Relaxed structures from a DFT study of the gas-phase protolysis SnCl4 + CH3CH2OH → Sn(CH3CH2O)Cl3 + HCl

They can include metastable forms and fragments. Learned potentials proposed many of the starting structures.

A free molecule (2 C, 3 Cl, 5 H, 1 O and 1 Sn atoms, singlet), relaxed in ωB97X-D3(BJ):
12
pbc="F F F"
Sn -1.043 1.525 0.146
C 1.117 -1.027 0.366
H 2.026 -0.415 0.266
H 1.415 -2.078 0.509
H 0.586 -0.712 1.281
C 0.235 -0.888 -0.864
H 0.758 -1.262 -1.759
H -0.688 -1.483 -0.747
O -0.093 0.474 -1.156
Cl 0.352 2.495 1.673
Cl -2.533 0.197 1.265
Cl -2.131 3.175 -0.981

The reactants' complex (2 C, 4 Cl, 6 H, 1 O and 1 Sn atoms, singlet), relaxed in ωB97X-D3(BJ):
14
pbc="F F F"
Sn 0.377 -1.118 2.052
Cl 1.538 0.853 2.296
Cl 1.169 -2.527 0.423
Cl 1.104 -2.257 3.928
Cl -1.872 -1.022 2.553
C -0.48 0.782 -2.144
H 0.144 1.304 -2.887
H -1.415 1.353 -2.031
H -0.724 -0.218 -2.532
C 0.267 0.68 -0.829
H 1.19 0.094 -0.937
H 0.536 1.668 -0.424
O -0.514 -0.037 0.153
H -1.321 0.445 0.378
